| crystal | symmetry | method | remark | ΔH_mix relative to HfO2 (C2/m) and TiO2 (C2/m) [meV/atom] |
|---|---|---|---|---|
| HfTi2O6 | C2 | r2SCAN+D3(BJ)-ATM | doubtful: it includes the strain energy of another functional's geometry | 21.11 |